formula & symmetry & method & result \\
\hline
C$_{4}$H$_{16}$Cl$_{6}$N$_{2}$Sn & Pnnm & r²SCAN+rVV10 & convex hull distance ΔE$_{hull}$ 66 meV atom⁻¹; cohesive energy per atom 3.62 eV atom⁻¹; theoretical density 1.94 g/cm^3; DFT+SOC formation energy -0.549 eV atom⁻¹ \\
La$_{3}$Ru$_{8}$P$_{8}$ & P4/mmm & r²SCAN & P 3p orbital occupancy per atom 3.4; P 3p-band center vs. E$_{F}$ (occupied states) -4.69 eV \\